We ran GGA-PBEsol on O_N (site 4 of 4) in MgZnSi2N4 in No. 7 (1 in 16) and found that its calculated largest eigenvalue gap in the neighborhood of the Fermi level is 2.990 eV and its calculated HOMO-LUMO energy gap ΔEHL is 0.000 eV.

We ran GGA-PBEsol on ordered Sn0.5Si0.5O2 in No. 31 and found that its average high-frequency dielectric constant is 4.074 and its static refractive index n(0) averaged over directions is 2.018.

We ran DFT-LDA on the (100) surface of ScYO3 in C2/m (17.5 Å film) and found that its CBM depth below vacuum is 2.47 eV.

When the (10-11) facet of Sn4As3 in No. 166 (3.6 Å film) is calculated with DFT-LDA (remark: doubtful: it includes the strain energy of another functional's geometry), the surface energy σ is 0.69 J m⁻².

We ran DFT-LDA on Mg2ZnCd3O6 in No. 8 and found that its calculated density is 5.621 g/cm3, its average distance from each atom to its closest neighbor is 2.002 Å, its a is 17.69 Å, its lattice constant b is 3.353 Å, its unit-cell edge length c is 5.451 Å and its β (conventional cell) is 90.25 degrees.

We ran GGA-PBE on the (11-20) facet of Mg2Sb3 in No. 164 (9.6 Å film) (remark: doubtful) and found that its density of states N(E) averaged over approximately EF ± 0.2 eV is 0.121 states/eV per atom.

We ran r2SCAN meta-GGA on the (001) facet of rocksalt NiO (4.1 Å film) (remark: not the ground state) and found that its CBM depth below vacuum is 3.57 eV. As measured, NiO (Fm-3m) has an electron affinity of 1.8 eV (given as conduction band level).

We ran DFT-LDA on the (010) facet of TiTaCoAl3 in No. 38 (3.8 Å film) and found that its E_vac − EF is 3.81 eV.

When Hf2MoWO10 in No. 6 is calculated with GGA-PBEsol, the atomic volume is 17.3 Å^3/atom.

When Sb_Pb in β-PbO in No. 57 (1 in 16) is calculated with r²SCAN+rVV10, the a is 5.873 Å, the lattice constant b is 5.480 Å, the unit-cell edge length c is 4.698 Å, the mean dopant–neighbour distance over the 4 closest atoms is 2.111 Å and the atomic volume change ΔΩ/Ω0 is -1.747 %.

We ran GGA-PBEsol on the (100) facet of TiIrSi2 in No. 31 (7.8 Å film) and found that its surface energy σ is 1.56 J m⁻².

We ran GGA-PBE on C substituting for N (5-fold site) in Ca3BN3 in P4/mmm (1 in 12) (remark: doubtful) and found that its net spin magnetic moment per cell is 0.333 Bohr magnetons and its highest spin magnetic moment among all atomic sites is 0.057 Bohr magnetons.